| compound | space group | theory | intraband plasma energy ħω_p [eV] |
|---|---|---|---|
| Cu3Cs2Se3 | Cm | r²SCAN+rVV10, from the optical spectrum | 2.11 |